With DFT-LDA, we obtain for the point defect $\mathrm{Sb_{Au}}$ in AuPd$_2$Se$_3$ (space group P$\bar{3}$m1) (1 of 6 replaced) a DOS within ~0.4 eV of E$_F$ of 0.295 states/eV per atom.

Calculations on Mo2V2S5Te3 (space group Cm) with r²SCAN+D3(BJ) yield a DOS within ~0.4 eV of E$_F$ of 0.486 states/eV per atom.

With HSE06 hybrid DFT, we obtain for CS$_3$Sc$_4$ (space group I4/mmm) a DOS within ~0.4 eV of E$_F$ of 0.286 states/eV per atom.

Calculations on the neutral point defect $\mathrm{Al_{Co}}$ in Al$_2$Co (space group P4/mmm) (24 atoms/cell) with HSE06 hybrid DFT yield a DOS within ~0.4 eV of E$_F$ of 0.351 states/eV per atom.